rSCAN predicts that GaTi₃Zr₃Sb₂ [P-62m] (remark: doubtful: the cell isn't fully relaxed) has a formation energy per atom of -0.73 eV atom⁻¹. rSCAN gives GaAlNb₆ [Pm-3] a D(E) averaged from about 0.4 eV below to about 0.4 eV above E_F of 1.185 states/eV per atom and an enthalpy of mixing ΔH_mix from the Pm-3n end members Nb₃Al and Nb₃Ga of -4.149 meV atom⁻¹. r2SCAN meta-GGA gives Br substituting for B (site 2 of 3) in YB4 [P4/mbm] (1 in 32) a substitution energy of 6.70 eV. rev-vdW-DF2 predicts that a neutral vacancy on the nitrogen sublattice in PdTi₂N [R-3m] (pure-element reservoirs, 28-atom supercell) (remark: doubtful: it includes the strain energy of another functional's geometry) has a formation energy E_f of 4.69 eV. HSE12s predicts that neutral antisite tellurium on the selenium sublattice in a sheet of In₂TeSe (periodic cell with 36 atoms) (remark: doubtful) has an E_vac − E_VBM of 6.18 eV. r2SCAN meta-GGA predicts that the (001) surface of WPd4 [I4/m] (3.8 Å film) has a surface formation energy of 2.05 J/m^2. r2SCAN meta-GGA gives SrPb2B3P3O15 [C2] an enthalpy of mixing ΔH_mix from the P3221 end members PbBPO₅ and SrBPO₅ of 0.096 meV atom⁻¹. r2SCAN+D3(BJ)-ATM gives neutral antisite copper on the zinc sublattice in ZnCu₃ [C2/m] (periodic cell with 32 atoms) a D(E) averaged from about 0.4 eV below to about 0.4 eV above E_F of 0.259 states/eV per atom. mBEEF gives In₅Y₄Sr [P4/mmm] a D(E) averaged from about 0.2 eV below to about 0.2 eV above E_F of 0.550 states/eV per atom. r2SCAN+SOC predicts that Ga₄PdSc [P2₁/m] has a D(E) averaged from about 0.4 eV below to about 0.4 eV above E_F of 0.272 states/eV per atom. HSE06 hybrid DFT predicts that a neutral native carbon interstitial in MoVTa₂C₂ [P3m1] (periodic cell with 24 atoms) has a D(E) averaged from about 0.4 eV below to about 0.4 eV above E_F of 0.340 states/eV per atom. HSE06+D3(BJ) predicts that a sheet of GaNi₃Te₂ [P6₃/mmc] (2 monolayers) has a calculated band gap of 0.00 eV. DFT (PBEsol) gives TiSiC2 [P-4m2] (remark: without LO-TO splitting) a highest optical phonon frequency at Γ of 807 cm-1. rev-vdW-DF2 predicts that ZnAuMgBa [R3m] (remark: doubtful: it includes the strain energy of another functional's geometry) has a formation energy per atom of -0.45 eV atom⁻¹. optPBE-vdW predicts that tin on the indium site (site 3 of 4) in In₉Y₂La [P4/mmm] (1-in-18 replacement) has a D(E) averaged from about 0.4 eV below to about 0.4 eV above E_F of 0.474 states/eV per atom. r2SCAN meta-GGA predicts that MgCu2SiTeS3 [Pmn21] has an atomic volume of 20.5 Å3/atom.